DFT results

## Ge3Si11 (R3m, No. 160), +2.4% strain applied along the [1-100] axis
HSE06 results
theoretical smallest valence-to-conduction band gap at the same k-point: 1.640 eV
strain-induced change in total energy: 6.119 meV atom⁻¹
σ (uniaxial, tension positive): 3.952 GPa

## Nb2Co5Rh (I4/mmm)
PBEsol results
heat of formation: -0.24 eV atom⁻¹

## AgGaGeO4 (I-4, No. 82)
PBEsol results
volume: 14.6 Å³ per atom

## RbNaMgCl4 (I4mm, No. 107)
r²SCAN results
theoretical smallest valence-to-conduction band gap at the same k-point: 5.539 eV

## In4AlN4As (Imm2, No. 44)
HSE06 results
volume: 16.5 Å³ per atom

## ZrSn3Se8 (P2/m, No. 10)
r²SCAN+D3(BJ) results
average distance from the Zr site to its 6 nearest neighbors: 2.705 Å

## Sc2AgGa (Fm-3m, No. 225)
r²SCAN results
mean Fermi speed: 3.277 10⁵ m/s

## MgHg4STe4 (Imm2), -1% uniaxial strain along [001]
MACE-MPA-0 (machine-learned potential) results
lowest ω_opt(Γ) (< 0 if imaginary): 18.44 cm⁻¹

## Ni2VPO7 (Cm, No. 8)
r²SCAN results
heat of formation: -2.02 eV atom⁻¹

## WMoGa (I4mm, No. 107)
PBEsol results
heat of formation: 0.01 eV atom⁻¹

## ZrNi2Zn3 (P6/mmm)
PBEsol+DMFT results
largest screened d-shell local moment in the paramagnetic phase: 0.065 μ_B
largest instantaneous d-shell moment m_inst: 0.965 μ_B
quasiparticle mass enhancement: 1.149

## D022 ZrAl3
r²SCAN+rVV10 results
mean density of states in a window of roughly ±0.2 eV centred on EF: 0.319 states/eV per atom
mean Fermi speed: 6.408 10⁵ m/s

## Sc3Se2S2 (C2/m, No. 12)
SevenNet-l3i5 (machine-learned potential) results
remark: without LO-TO splitting
maximum zone-center phonon frequency (no LO-TO splitting): 283 cm⁻¹

## Ta4Pd (I4/mmm, No. 139)
HSE12s results
bulk modulus B: 210 GPa

## As2O2Se (I4/mmm)
PBEsol results
lowest ω_opt(Γ) (< 0 if imaginary): -185.4 cm⁻¹

## LaCrO4 (I4_1/a, No. 88)
PBEsol results
total magnetic moment per atom: 0.17 Bohr magnetons per atom